Computed values

Q: What does DFT (r2SCAN) give for W substituting for V (site 1 of 3) in TiTa2V3C3 (P3m1) (1 in 12)?
A: The DOS near EF (about ±0.4 eV) is 0.530 states/eV per atom.

Q: What does DFT (r2SCAN) give for a neutral Ag vacancy in AgZn7Ga4 (P-3m1) (48-atom cell)?
A: The DOS near EF (about ±0.4 eV) is 0.301 states/eV per atom.

Q: What does HSE12s give for K2NaCdF6 (I4/m)?
A: The DOS near EF (about ±0.4 eV) is 0.513 states/eV per atom.

Task: estimate the AM05 result for Ba8AuN2 (P-1).
Answer: DOS near EF (about ±0.4 eV) 0.582 states/eV per atom

Q: What does DFT (LDA) give for a Sr(Ti) center (12-fold site) in Ti5Se4 (I4/m) (1-in-15 replacement)?
A: The DOS near EF (about ±0.4 eV) is 0.866 states/eV per atom.

Q: What does r2SCAN+D3(BJ) give for Zr3O2Se3Te (Cm)?
A: The DOS near EF (about ±0.4 eV) is 0.180 states/eV per atom.

Task: estimate the optPBE-vdW result for Ga4N2PAs (Cm).
Answer: DOS near EF (about ±0.4 eV) 0.097 states/eV per atom

Task: estimate the DFT (LDA) result for an O(F) center in cubic TiF3 (1-in-24 replacement).
Answer: DOS near EF (about ±0.4 eV) 0.576 states/eV per atom, electron spin polarization in an energy window around EF 63.49 %, M_tot per cell 6.941 Bohr magnetons and largest atomic spin magnetic moment 0.828 Bohr magnetons